1. InGaZnO$_{4}$ (amorphous, low density, 5.24 g/cm³), O atom (neighbours Ga at 1.85 Å (which has 5 O), Zn at 1.85 Å (4 O), In at 2.11 Å (5 O)), no defects, quench #7, broadening = 1 eV, energy calibrated to expt. ZnO peak: LAK with a full core hole on r2SCAN geometries (remark: not checked against measurements; a learned potential made the glass) σ$_{peak}$ (O K-edge absorption, 1st of 2 peaks) 1.35 Mb, O K-edge absorption cross section at the 2nd of 2 peaks 0.35 Mb